Calculated properties

## gaseous PdH, name: palladium monohydride
ωB97M-V without VV10//ωB97X-D3(BJ) results
dipole moment: 2.39 D

## gaseous LaCp3
PBE0-D3(BJ) results
dipole moment: 0.01 D
HOMO energy: -5.94 eV
calculated HOMO-LUMO gap: 4.54 eV
zero-point energy: 657.5 kJ/mol
standard entropy at 298 K: 501 J/(mol K)
harmonic wavenumber of the strongest infrared band: 783 cm-1

## gaseous ZnMe(OAc), name: (acetato)(methyl)zinc
ωB97M-V without VV10//ωB97X-D3(BJ) results
dipole moment: 0.77 D

## gaseous Al(Si(CH3)(OSiH3)2)(CH3CH(CH3)O)(CH3)
ωB97X-D3(BJ) results
dipole moment: 2.16 D

## isolated neutral N–Ba atom pair, for the lowest state found, signed by the polarity of the barium end
scalar-relativistic r²SCAN results
dipole moment (1.1 Å apart): 2.86 D
dipole moment (1.2 Å apart): 2.90 D
dipole moment (1.3 Å apart): 3.33 D
dipole moment (1.4 Å apart): 3.85 D
dipole moment (1.5 Å apart): 4.38 D
dipole moment (1.6 Å apart): 4.95 D

## an isolated pair of neutral Ge and Rb atoms, lowest electronic state found, positive if the Rb end is positive
scalar-relativistic r²SCAN results
dipole moment (0.7 Å apart): 3.01 D
dipole moment (0.8 Å apart): 4.14 D
dipole moment (0.9 Å apart): 4.54 D
dipole moment (1 Å apart): 4.88 D
dipole moment (1.1 Å apart): 5.18 D
dipole moment (1.2 Å apart): 5.45 D

## isolated neutral S–Fe atom pair, for the lowest state found, signed by the polarity of the iron end
scalar-relativistic r²SCAN results
dipole moment (1.8 Å apart): 3.95 D

## an isolated pair of neutral Mg and Y atoms, lowest electronic state found, positive if the Y end is positive
scalar-relativistic r²SCAN results
dipole moment (1.1 Å apart): 3.52 D
dipole moment (1.2 Å apart): 3.39 D
dipole moment (1.3 Å apart): 3.41 D
dipole moment (1.4 Å apart): 3.56 D
dipole moment (1.5 Å apart): 3.73 D
dipole moment (1.6 Å apart): 3.87 D